Simulation summary

When a missing Ga atom neighboring Ge incorporated on the Ga sublattice in wurtzite GaN in P63mc (in the lowest form on its migration path) is calculated with HSE06 (remark: a rival form or path lies close; not checked against measurements), the relaxation volume for q = -2, EF at the VBM is 2.1 Å^3 and the relaxation volume for q = -2, EF at the CBM is -10.1 Å^3. We ran transition-state theory on r2SCAN+rVV10 on HfCl4 adsorbed on a full inhibitor layer of bis(dimethylamino)dimethylsilane (bound by SiMe2(NMe2)2 → SiC6H17N2* + ½ H2; 2.0 per nm²) on bare (110) face of molybdenum (1.54 nm² cell, gas at 10 Pa) (remark: not checked against measurements; it binds more strongly between the inhibitors; rates may be too high at low temperature; with estimated vibrations) and found that its common logarithm of the fraction of sites occupied by the intact molecule at equilibrium at 250 °C, disregarding reactions is -8.5. When an In atom (bonded to 2 Si of the surface) of reacted InCl3 (split into In (on Si) and 3 × Cl (on Si)) on p(2×2) asymmetric-dimer reconstruction of clean Si(100) (coverage 0.85 per nm²) is calculated with r2SCAN on r2SCAN+rVV10 geometries (remark: other products may be lower; less sure, as electrons probably drifted into a level that the hole pulls down), the final-state partial charge on In from Bader analysis, including the charge of the core hole is 0.73 e and the Bader electron gain ΔN of the adsorbate in response to core ionization (overestimates the transferred charge) is 0.69. We ran HSE06 on Se on C's site in 4H-SiC in P63mc (in its lowest form at each charge) (remark: not checked against measurements) and found that its shift of the defect formation energy on -1.5% hydrostatic volume change, q = +2, Fermi level pinned at the valence band maximum is 286 meV, its shift of the defect formation energy on +1.5% hydrostatic volume change, q = +2, Fermi level pinned at the valence band maximum is -279 meV, its strain-induced shift in formation energy under -2% in-plane biaxial strain on (001), q = +2, EF = E_VBM is 880 meV, its strain-induced shift in formation energy under +2% in-plane biaxial strain on (001), q = +2, EF = E_VBM is -492 meV, its formation enthalpy change of the defect in charge state +2 with uniaxial loading along [100] to -1% strain, preferred orientation, Fermi energy at the valence-band edge is 274 meV and its formation enthalpy change of the defect in charge state +2 with uniaxial loading along [100] to +1% strain, preferred orientation, Fermi energy at the valence-band edge is -65 meV. When the gas-phase reaction SiF3(NiPr2) → SiHF3 + iPrN=CMe2 is calculated with PBE0-D3(BJ) (remark: not checked against measurements), the one-step enthalpic barrier at 298 K is 266.0 kJ mol⁻¹ and the Δ‡S (one step, 298 K, 1 bar) is -11 J/(mol K). When Ir(cyclo[CCHCHCHCH])(CO)2 adsorbed on Si-terminated IrSi(011) (axes b < a < c) is calculated with rev-vdW-DF2, the net adsorbate charge (Bader partitioning of the electron density) is -1.48 e, the ΔΦ upon adsorption (1 adsorbate per 1.57 nm²) is 0.10 eV and the upper end of the adsorbate's harmonic vibrational spectrum is 3118 cm⁻¹. When wurtzite ZnO (stress-free, uniform polarization reversal through the layered hexagonal structure) is calculated with LDA, the c-axis spontaneous polarization, half the polarization change on switching is 88.3 μC/cm2. We ran HISS on an AsGaIn≡As• centre near the interface of Al2O3 on As-terminated In0.5Ga0.5As(001) (1.4 Å into the In0.5Ga0.5As from interface 2, the lower As-terminated (001) face of In0.5Ga0.5As against Al2O3, total charge 0, reaction: among the atoms of As• + HCl, a step that breaks As-H and forms As-H) (remark: one path at one site in one model; the dangling bond's spin starts on another atom; not checked against measurements) and found that its initial-state energy relative to the isolated neutral dangling bond and gas-phase HCl is -0.92 eV, its formation energy of the final state from the neutral dangling bond and gas-phase HCl is -0.94 eV and its energy of the separated products relative to the separated reactants is 1.93 eV.